Simulation summary

- BeMg₂P₂ (P3m1, no. 156): PET-OMAD-S (machine-learned potential) formation energy per atom -0.5 eV atom⁻¹
- A15 Nb₃Te: LAK formation energy per atom -0.2 eV atom⁻¹
- Co₂ZrLaGe₂ (P3̄m1, no. 164): vdW-DF-cx (remark: doubtful: it includes the strain energy of another functional's geometry) formation energy per atom -0.7 eV atom⁻¹
- SnZnCu₂S₂Se₂ (Fmm2, no. 42): PET-MAD-S 1.6 (machine-learned potential) formation energy per atom -0.5 eV atom⁻¹
- MoZr₅N₆ (P6̄m2, no. 187): MS-PBEl formation energy per atom -1.3 eV atom⁻¹
- CaTlAlS4 (Cmcm): DFT (LDA) (remark: doubtful: it includes the strain energy of another functional's geometry) formation energy per atom -1.1 eV atom⁻¹
- Mo₅CrV₄ (Amm2, no. 38): DFT (r2SCAN) formation energy per atom -0.1 eV atom⁻¹
- Ga₇P₂AsSb₄ (R3m, no. 160): PET-OMAD-S (machine-learned potential) formation energy per atom -0.2 eV atom⁻¹
- Au₂SrBaSi₄P₆ (Pm, no. 6): r2SCAN+D3(BJ) (remark: doubtful: it includes the strain energy of another functional's geometry) formation energy per atom -0.5 eV atom⁻¹
- In₅AgLa (P4/mmm, no. 123): PET-OMAD-S (machine-learned potential) formation energy per atom -0.3 eV atom⁻¹
- AgNO₃ (R3c, no. 161): SevenNet-l3i5 (machine-learned potential) formation energy per atom -0.3 eV atom⁻¹; vs expt.: AgNO3 (Pbca): formation enthalpy = -124.4 kJ/mol, or -0.2579 eV/atom (298 K)
- NiYSi (P4/nmm, no. 129): BEEF-vdW formation energy per atom -0.8 eV atom⁻¹
- Na2LiInBr2Cl4 (P1): r2SCAN+D4 (remark: doubtful: it includes the strain energy of another functional's geometry) formation energy per atom -1.8 eV atom⁻¹
- MoHf₂N₃ (Immm, no. 71): PET-OMAD-S (machine-learned potential) formation energy per atom -1.4 eV atom⁻¹
- AgBa₂ (P3̄m1, no. 164): PET-OMAD-S (machine-learned potential) formation energy per atom 0.0 eV atom⁻¹
- CdHgTe2 (R3m): r2SCAN+rVV10 formation energy per atom -0.3 eV atom⁻¹
- half-Heusler MgNaP: DFT (LDA) formation energy per atom -0.6 eV atom⁻¹
- Sn₂PdLaSi (I4mm, no. 107): DFT (LDA) formation energy per atom -0.7 eV atom⁻¹
- Ba₄PI₅ (C2/m, no. 12): DFT (PBEsol) formation energy per atom -1.8 eV atom⁻¹
- ZnSnS₂ (C2, no. 5): optB88-vdW formation energy per atom -0.7 eV atom⁻¹
- Ba₂TlNaBr₆ (R3, no. 146): PET-OMat-S (machine-learned potential) formation energy per atom -1.9 eV atom⁻¹
- Ta₂AgLiO₆ (R3, no. 146): DFT (LDA) formation energy per atom -2.7 eV atom⁻¹
- Pb2CdSeTe2 (Imm2): PET-OMat-S (machine-learned potential) formation energy per atom -0.4 eV atom⁻¹
- SnGa₂Al₂As₂Se (C2, no. 5): PET-MAD-S 1.6 (machine-learned potential) formation energy per atom -0.4 eV atom⁻¹